First-principles data

When an O atom (in a molecule with no bond to the surface; bonded to H and P; donating an H bond to O) of intact adsorbed BuPO3H2 on a-SiO2 with OH coverage of 4.1 nm⁻² (at a coverage of 0.69/nm²) is calculated with HSE06 ΔSCF on r2SCAN+rVV10 geometries (remark: not checked against measurements; one small patch, and a learned potential made the glass; the surface is metastable, as it has a lower form), the core-level O 1s binding-energy shift (relative to O bonded to H and P in gaseous BuPO3H2) is -0.65 eV.
We ran r2SCAN ΔSCF on the O atom (of those within 4 Å) whose 1s level changes most at an O vacancy holding one H (charge -1; with two electrons trapped on metals) in amorphous InGaZnO4 quenched at 270 K/ps (remark: not checked against measurements; a learned potential made the glass; without the cell's charged background, about 0.2 eV higher per unit of positive charge; most sites may ionize in a larger cell; some sites aren't minima in HSE06; most sites include a lasting rearrangement of the glass; most sites are probably less stable than at charge +1) and found that its mean O 1s binding energy of 22 sites minus that of all O atoms in the defect-free film is -0.33 eV, its O 1s BE shift vs. the defect-free film's O mean (lowest of 22 sites) is -1.50 eV, its ΔBE(O 1s) relative to the O mean in the defect-free film (max of 22 sites) is 0.81 eV, its O 1s core-level binding energy shift relative to the O average in the defect-free film, averaged over the 3 sites bonded to 1 In and 2 Ga is -0.06 eV and its mean shift in O 1s core-electron binding energy (ΔCEBE) across the 3 sites whose first coordination shell is 1 In, 1 Ga and 1 Zn, measured from the O average in the defect-free film is -0.34 eV.
We ran r2SCAN ΔSCF on an O atom (neighbours Zn at 2.00 Å (which has 4 O), Zn at 2.00 Å (3 O), Zn at 2.03 Å (4 O), In at 2.19 Å (6 O); 2.61 Å from the defect) at interstitial H (charge -1; as H on metal; nearest metals Zn at 1.7 Å, Zn at 1.7 Å, In at 2.7 Å, In at 3.0 Å and Zn at 3.0 Å) in amorphous In-Zn mixed oxide with a molar In-to-Zn ratio of 1:5 (remark: not checked against measurements; a learned potential made the glass; usually not the lowest form at this charge; without the cell's charged background, about 0.2 eV higher per unit of positive charge) and found that its O 1s core-level binding energy shift relative to the O average in the defect-free film is -0.26 eV.
When an O atom (bonded to C, and to Si of the surface) of intact adsorbed EtCOOH on pristine (010) facet of Pnma NiSi (smallest lattice constant b) (at a coverage of 0.89/nm²) is calculated with RPBE ΔSCF on r2SCAN+rVV10 geometries (remark: not checked against measurements; the thin slab distorts; the surface is metastable, as it has a lower form; at best metastable, as a reacted form is lower; a bond of the surface opens), the core-level O 1s binding-energy shift (relative to O bonded to C in gaseous EtCOOH, after adding the adsorbate-free surface's work function) is -2.07 eV.